First-principles data

[r²SCAN] monoclinic HfO2, Mg at the Hf position paired with Cu at an interstitial site, in its lowest form at each charge (remark: not checked against measurements): lowest principal value of the elastic dipole (positive if it expands the crystal) (charge +1, Fermi level at the valence band top) = 0.8 eV, middle principal value of the elastic dipole (positive if it expands the crystal) (charge +1, Fermi level at the valence band top) = 4.0 eV, highest principal value of the elastic dipole (positive if it expands the crystal) (charge +1, Fermi level at the valence band top) = 9.2 eV
[GGA-PBEsol] rhombohedral LaAlO3 [R-3c], interstitial N, in the lowest form on its migration path (remark: rough, as the host's stress is far from linear; a rival form or path lies close; not checked against measurements): lowest principal value of the elastic dipole (positive if it expands the crystal) (charge -1, Fermi level at the valence band top) = 7.6 eV, middle principal value of the elastic dipole (positive if it expands the crystal) (charge -1, Fermi level at the valence band top) = 17.3 eV, highest principal value of the elastic dipole (positive if it expands the crystal) (charge -1, Fermi level at the valence band top) = 30.4 eV